rhombohedral InSnTe2 [R-3m, No. 166], H interstitial defect / r²SCAN / V(host + one H atom) − V(host): 31.2 Å3 / ΔM_tot of the cell on adding one H atom: 0.00 Bohr magnetons